Calculations on the diamond NV⁻ center under an applied strain of (−1, −1, 0)% with PBE yield a zero-phonon line of 1.999 eV, a Huang-Rhys factor S of 2.21 and a projection of the Stark dipole onto the z axis of 3.06 D.
Calculations on an interstitial H atom in InCl3 (indium(III) chloride) (space group C2/m, monoclinic) with r²SCAN+rVV10, against HSE06's band edges yield a depth of the deepest CTL from the closest band edge of 1.01 eV, a depth of the hydrogen interstitial donor level below the conduction band edge of 1.01 eV and an acceptor level above the VBM of 3.91 eV.
Calculations on RbLiZnO2 (space group C2/m) with r2SCAN yield a mean atomic volume of 13.6 Å³ per atom.
Calculations on Na3YCl6 (sodium yttrium chloride) (space group C2, monoclinic) with r²SCAN+rVV10 yield a ΔEf of -2.36 eV per atom.
With PBEsol, we obtain for Si: silicon with 1 C, 2 N and 1 H added, and 1 Si removed, in charge state +1, structure bdf664 a ΔE vs. initial structure of -1.57 eV.
Calculations on WP2 (space group C2/m) with r2SCAN yield a mass per unit volume of 9.26 g cm⁻³, a formation energy with respect to competing phases of 21 meV per atom and an electronic DOS g(EF) of 0.25 per eV per atom. Experimentally, it has a density of 9.3 g/cm³ (α).
With r²SCAN Berry phase and orbital centroids, we obtain for h-BN with C substitutions at B sites (0,0), (1,0), (2,0) and N sites (-1,-1), (0,0), (1,-1) under an applied strain of (−1%, −1%) a change in permanent dipole moment Δμ of 18.5 D.
With r²SCAN+rVV10, we obtain for a neutral Se vacancy in Chevrel-phase SnMo6Se8 (Se-rich limit) a ΔEf of 2.24 eV.
With RPBE harmonic vibrations, we obtain for iridium on rhodium (111) at 100 °C under an applied strain of +1.4% a metal–CO stretching wavenumber at the top site of 530 cm-1 and a C–O stretch frequency of on-top CO of 2043 cm-1.
With HSE06, we obtain for Na2CdO2 (space group I4/mmm, tetragonal) a calculated energy band gap of 2.72 eV.
Calculations on a sample of SnS grown at 200 °C (anion share 1) with 10^19.42 Na and 10^20.7 Ge dopant atoms per cubic centimeter with r²SCAN (remark: in holes, at the solubility limit) yield a log10 of the doping limit per cubic centimeter of 19.25.
With RPBE, we obtain for the Pt overlayer on Co/Ru(0001) held at 1 Pa and 25 °C (remark: counted from water less hydrogen) an energy of O* of 2.40 eV.
With HSE06, we obtain for SnWO4 (space group P213) a calculated energy band gap of 4.72 eV. Experimentally, it has a band gap of 2.6 eV (β, cubic).
With r2SCAN, we obtain for FeAl2 (space group Fm-3m) a mass per unit volume of 3.75 g cm⁻³, an atomisation energy per atom of 3.89 eV per atom and an electronic DOS g(EF) of 0.563 per eV per atom.
Calculations on ThSi (space group Cmcm) with PBE yield a mass per unit volume of 8.87 g cm⁻³, an atomisation energy per atom of 6.10 eV per atom and an electronic DOS g(EF) of 0.68 per eV per atom. As measured, ThSi (orthorhombic, Pnma) has a density of 9.03 g/cm³ (theoretical density).
Calculations on the (121) Zr3Cu4Ge4 surface (space group Immm, orthorhombic) with r2SCAN (remark: on (121), with the saddle 0.22 eV below the gas) yield a r²SCAN barrier height Eb for dissociative chemisorption of gaseous NH3 of 0.00 eV.
With r2SCAN, we obtain for MoS2: monolayer MoS2 with 1 Mo, 1 N and 2 O added, and 2 S removed, structure bb8887 a ΔE vs. initial structure of 0.05 eV.
With PBEsol, we obtain for PtSnSb (space group P213) a mean atomic volume of 22.8 Å³ per atom.
With r²SCAN+D4, we obtain for the (100) surface of Mo3S6Br2 (space group Amm2) a surface energy per unit area of 0.09 J/m².
With r2SCAN, we obtain for Re2Pd2Ag (space group I4/mmm, tetragonal) a mean atomic volume of 15.2 Å³ per atom.
With r²SCAN+rVV10, we obtain for CaLaI5 (space group P2/m) a mean atomic volume of 41.2 Å³ per atom.
Calculations on the (001) LuAcPt surface (space group P4/nmm, tetragonal) with r²SCAN+rVV10 yield a WF of 2.57 eV.